Computed values

When interstitial Li in amorphous ZrO2 (mean over sites) is calculated with HSE06 (remark: this method missed its lab check; a learned potential made the glass; only 1 of 6 sites gave a value), the vertical CTL (0 → +1) vs. VBM is 3.48 eV and the E_CBM − ε_vert(0→+1) is 1.50 eV.

We ran r2SCAN+rVV10 on amorphous Sb38Ge25Te37 (remark: a learned potential made the glass) and found that its phonon heat capacity Cv(100 K) in the harmonic approximation is 0.178 J/(g K), its phonon heat capacity Cv(150 K) in the harmonic approximation is 0.200 J/(g K), its phonon heat capacity Cv(200 K) in the harmonic approximation is 0.210 J/(g K), its phonon heat capacity Cv(250 K) in the harmonic approximation is 0.214 J/(g K), its phonon heat capacity Cv(300 K) in the harmonic approximation is 0.217 J/(g K) and its phonon heat capacity Cv(400 K) in the harmonic approximation is 0.220 J/(g K).